Computed values

With r2SCAN+SOC, we obtain for stannite copper zinc germanium selenide (I-42m) (remark: The undoped crystal's own electrons and holes change the coefficient by 10 μV/K or more up to 10¹⁹ per cm³ at 300 K, up to 10²⁰ at 600 K and up to 10²⁰ at 900 K, and the second set's often at heavier doping and lower temperature too. Those values, of which some even have their sign reversed, hang on the gap, and on giving electrons and holes the same relaxation time. r2SCAN usually makes a gap too narrow. HSE06 gives these bands a gap of 0.73 eV) an intrinsic Seebeck coefficient at 300 K with DOS scattering of -87 μV K⁻¹, an intrinsic Seebeck coefficient at 600 K with DOS scattering of -46 μV K⁻¹ and an intrinsic Seebeck coefficient at 900 K with DOS scattering of -31 μV K⁻¹.
With r2SCAN+SOC, we obtain for holes in Ca4(CN2)N2 (Pnma) a thermopower S with 1e+18 carriers/cm³ at 300 K of 711 μV K⁻¹, a thermopower S with 1e+19 carriers/cm³ at 300 K of 512 μV K⁻¹, a thermopower S with 1e+20 carriers/cm³ at 300 K of 314 μV K⁻¹ and a thermopower S with 1e+21 carriers/cm³ at 300 K of 117 μV K⁻¹.
Calculations on V5RhSi2 (P-4m2) with r²SCAN yield a temperature coefficient of resistivity at 300 K of 0.40 % per K, a specific electrical resistance at 77 K of 3.4 μΩ·cm, an electrical resistivity ρ at 300 K of a 8 nm wire oriented along the most favourable of the three axes of 54 μΩ·cm, a current-weighted electron mean free path at 300 K of 2.8 nm, a τ_Drude (300 K) of 7.8 fs and an electronic thermal conductivity from the Wiedemann–Franz law at 300 K of 17 W/m-K.
Calculations on electrons in the conduction band of paraelectric hexagonal YGaO3 with HSE06+SOC yield a thermopower S with 1e+18 carriers/cm³ at 600 K of -454 μV K⁻¹, a thermopower S with 1e+19 carriers/cm³ at 600 K of -261 μV K⁻¹ and a thermopower S with 1e+20 carriers/cm³ at 600 K of -102 μV K⁻¹.
Calculations on ScAl3 (R-3m) with r²SCAN yield a ħω_max of 43 meV.
With r2SCAN+rVV10, we obtain for H5As3O10 (P-1) a nearest-neighbour bond length d(H–O) of 0.98 angstrom and a nearest-neighbour bond length d(As–O) of 1.68 angstrom.
Calculations on KGaP4O12 (C2/m) with r²SCAN (remark: without LO-TO splitting) yield a top zone-centre optical mode of 1326 cm⁻¹.
Calculations on ZnGaAlTe4 (I-4) with r2SCAN and r2SCAN+rVV10 yield an ε_∞ of 8.27, an ε_0 − ε_∞ of 2.46, a refractive index n of 2.88, an optical birefringence of 0.016, a sub-bandgap reflectance of 0.234 and an electronic polarisability of 35.8 Å³ per formula unit.